compound; symmetry; system; theory; result
Bi1 Sb1 Se3; R3m, no. 160; -1% [11-20] uniaxial strain; PBE+D3(BJ); "cell length a 4.083 Å; length of lattice vector c 28.34 Å; mass density 6.956 g cm⁻³; average distance from each atom to its closest neighbor 2.860 Å; minimum first-shell distance around Se 2.803 Å; longest Se bond length in the first coordination shell 3.057 Å"
Al1 As2 Sc1; P4/mmm, no. 123; -; GGA-PBEsol; lowest zone-centre optic mode frequency (negative when imaginary) -38.50 cm^-1
Mg1 O4 Pb3; P4mm, no. 99; -; rev-vdW-DF2; ΔH_f -1.53 eV per atom
Ta1 Te4 W1; -; isolated sheet, in-plane ε_xx = ε_yy = +3%; GGA-PBEsol; "D(E) averaged from about 0.2 eV below to about 0.2 eV above E_F 0.652 states/eV per atom; E(ε) − E(0) 15.73 meV atom⁻¹; mean in-plane 2D stress (positive = tensile) 2.371 N/m"